Calculated properties

## EtCpH adsorbed on α-cristobalite SiO2(101) with 4.9 single silanols per nm², adsorbed without dissociation, 0.61/nm²
r2SCAN+rVV10 results
shortest non-bonded adsorbate C to surface H distance: 2.10 Å

## SiMe4 adsorbed on Si(100)-(2×1), with one OH and one H on each dimer, and every OH on the same side of the row, coverage 0.85 per nm², intact
r2SCAN+rVV10 results
shortest non-bonded adsorbate C to surface H distance: 2.57 Å